Simulation summary

crystal	system	theory	remark	result
an isolated pair of neutral Ge and Cd atoms	lowest electronic state found	scalar-relativistic r2SCAN	the basis may hold a barely bound electron too tightly	E(next) − E(lowest) for the electron configurations found at R = 0.35 Å 0.86 eV
homonuclear pair of neutral tantalum atoms in isolation	lowest-lying electronic state obtained	scalar-relativistic r2SCAN	-	E(next) − E(lowest) for the electron configurations found at R = 0.4 Å 0.55 eV; E(next) − E(lowest) for the electron configurations found at R = 0.45 Å 0.29 eV; E(next) − E(lowest) for the electron configurations found at R = 0.5 Å 0.03 eV; E(next) − E(lowest) for the electron configurations found at R = 1.5 Å 0.38 eV; E(next) − E(lowest) for the electron configurations found at R = 1.6 Å 0.38 eV; E(next) − E(lowest) for the electron configurations found at R = 1.8 Å 0.07 eV